Calculated properties

PBE run on Ti4NbN5 (R-3m) finished: cell volume per atom = 9.9 Å^3/atom
PBEsol run on cobalt distannide (I4/mcm), (001) biaxial strain, ε = +1.5% finished: minimum optical phonon frequency ω_min at the Γ point (imaginary modes negative) = 102.3 cm^-1
PBEsol run on HfTa2 (Fd-3m) finished: cell volume per atom = 19.4 Å^3/atom
PW91 run on SrAl4 (I4/mmm), (110)-plane biaxial strain: +3%, cell clamped out of plane finished: electronic DOS in a window of about ±0.2 eV centered on the Fermi energy = 0.275 states/eV per atom, strain-induced change in total energy = 15.86 meV/atom, mean biaxial stress (tension positive) = 3.495 GPa
PBEsol run on HfZrSiO6 (P3m1), at the lattice parameters of HfZrTiO6 finished: computed band gap = 2.41 eV
PBEsol run on BiAlS3 (P21/m) finished: hole conductivity effective mass (directional harmonic mean) = 0.500 mₑ
HSEsol run on SrLuCuS3 (Cmcm) finished: computed direct band gap = 2.478 eV
PBE run on Ga2AlAs3 (P63mc) finished: cell volume per atom = 23.7 Å^3/atom
PBE run on AlIn2GaO6 (R3) finished: C33 = 261.7 GPa, C44 = 67.10 GPa
PBE run on OsRuAs4 (P2/m) finished: electron band mass = 0.34 mₑ
LDA run on Ga2B2N3As (Pmm2) finished: heat of formation = -0.13 eV per atom
PBE run on LiBeAs (P4/nmm), (110)-plane biaxial strain: +2.25%, cell clamped out of plane finished: strain-induced change in total energy = 4.718 meV/atom, mean biaxial stress (tension positive) = 2.264 GPa
PBEsol run on ZrMoCN (P3m1) (remark: without LO-TO splitting) finished: highest Γ-point phonon frequency = 636 cm^-1
PBEsol run on BaPbSn2O6 (Amm2), (001) biaxial strain, ε = +1% finished: cell volume per atom = 14.1 Å^3/atom
r²SCAN run on gaspéite (nickel carbonate) (remark: not the ground state) finished: magnetic moment = 0.40 μB/atom
PBE run on Ba2MnMoO6 (Fm-3m), under 4 GPa finished: magnetic moment = 0.40 μB/atom
PBE run on Cu2InGaO4 (P-3m1) finished: computed direct band gap = 0.857 eV
PET-OMat-S (machine-learned potential) run on PbSi3C2Ge2 (P3m1) (remark: without LO-TO splitting) finished: highest Γ-point phonon frequency = 705 cm^-1
r²SCAN run on SnBi2Te4 (I-4m2) (remark: doubtful: it includes the strain energy of another functional's geometry) finished: heat of formation = -0.15 eV per atom [measured: SnBi2Te4 (R-3m): formation enthalpy -170.5 kJ/mol (298 K, EMF)]
PBEsol+D3 run on BiSbTe3, 2D form, +1.6% in-plane biaxial strain finished: strain-induced change in total energy = 3.583 meV/atom, mean normal membrane stress (tension positive) = 1.212 N/m
PBEsol run on MnFeCo2Ni4 (Pmm2) finished: first-shell Ni bond distance (max.) = 2.487 Å
MACE-MPA-0 (machine-learned potential) run on Fe14CoNi (Cmmm), -1.5% biaxial strain in the (001) plane finished: strain-induced change in total energy = 6.587 meV/atom, mean biaxial stress (tension positive) = -6.076 GPa
PET-OMat-S (machine-learned potential) run on SrAu5 (P6/mmm), +0.75% strain applied along the [0001] axis (remark: without LO-TO splitting) finished: highest Γ-point phonon frequency = 161 cm^-1
PBEsol run on wurtzite aluminum antimonide (P63mc), (0001) biaxial strain, ε = +1.6% finished: εzz (z normal to the (0001) plane) = -0.761 %